{"compound": "cubic GaAs", "system": "As–C defect pair (As(Ga)–C(As)), charge -1, atom: As with 1 C at 2.05 Å and 3 As at 2.64 to 2.72 Å, part of the defect", "method": "r²SCAN ΔSCF", "remark": "such values missed their lab check; one k-point can split like atoms by about 0.3 eV", "binding-energy shift of the As 3d photoemission peak from its position in the defect-free material [eV]": 0.54, "As 3d initial-state CLS vs. defect-free bulk [eV]": 0.70, "final-state term of the As 3d CLS (referenced to the defect-free bulk) [eV]": -0.16}